crystal & space group & case & theory & theoretical smallest direct gap [eV] & experimental value \\
\hline
Sn3N4 & R-3m & - & r2SCAN0 & 1.815 & Sn3N4 (γ, spinel, Fd-3m): band gap = 1.55 eV \\
CaAl$_{2}$Se$_{4}$ & I422 & - & r2SCAN meta-GGA & 3.581 & - \\
FeRu$_{3}$Ga$_{12}$ & Amm2 & (001) plane strained biaxially by +3.6% & evGW0@r2SCAN & 0.354 & - \\
SrCa$_{3}$S$_{4}$ & P4/mmm & - & HSE06 hybrid DFT & 3.430 & - \\